{"compound": "α-cristobalite SiO2 (101) with silanol number αOH = 4.9 nm⁻² (single silanols)", "system": "O atom (in C9H17N2O3Ti; bonded to C and O) of the adsorbed product of the step O-Ti(C5H5)(NMe2)2* + O3 → O-Ti(NMe2)2(C5H5O3)* (earlier: TiCp(NMe2)3 binds at O-H and loses NMe2 as HNMe2), coverage 0.61 per nm²", "method": "r2SCAN on r2SCAN+rVV10 geometries", "remark": "the product may have lower forms; less sure, as electrons probably drifted into a level that the hole pulls down", "Bader atomic charge q(O) in the core-hole final state, hole charge counted [e]": -0.31, "screening electrons gained by the adsorbate with the core hole (Bader count, which overstates charge transfer)": 0.09}
{"compound": "hydroxylated monoclinic ZrO2(-111) surface (4.5 bridging OH/nm²)", "system": "surface O atom (bonded to H and Zr; accepting an H bond from O; 0.8 Å above the adsorbate-free surface's top heavy atom) beside intact adsorbed BuOH, coverage 0.75 per nm²", "method": "r2SCAN on r2SCAN+rVV10 geometries", "remark": "a bond of the surface opens", "Bader charge on O in the ground state [e]": -1.29, "Bader atomic charge q(O) in the core-hole final state, hole charge counted [e]": -0.87}
{"compound": "hydroxyl-terminated α-Al2O3(0001) at a bridging OH coverage of 15.3 nm⁻²", "system": "O atom (bonded to C and Al; accepting an H bond from O; one of 3 alike) of intact adsorbed Al(OiPr)3, coverage 0.73 per nm²", "method": "r2SCAN on r2SCAN+rVV10 geometries", "Bader charge on O in the ground state [e]": -1.39, "Bader atomic charge q(O) in the core-hole final state, hole charge counted [e]": -0.79, "screening electrons gained by the adsorbate with the core hole (Bader count, which overstates charge transfer)": 0.11, "highest minus lowest initial-state O 1s core-level shift (CLS) among like atoms [eV]": 0.30}
{"compound": "anatase TiO2(001) hydroxylated to 4.7 terminal OH groups/nm²", "system": "O atom (bonded to H and P; donating an H bond to O; O-P 1.53 Å) of intact adsorbed BuPO3H2, coverage 0.78 per nm²", "method": "r2SCAN on r2SCAN+rVV10 geometries", "remark": "the real surface's full reconstruction is left out", "Bader charge on O in the ground state [e]": -1.47, "Bader atomic charge q(O) in the core-hole final state, hole charge counted [e]": -0.83, "screening electrons gained by the adsorbate with the core hole (Bader count, which overstates charge transfer)": 0.19}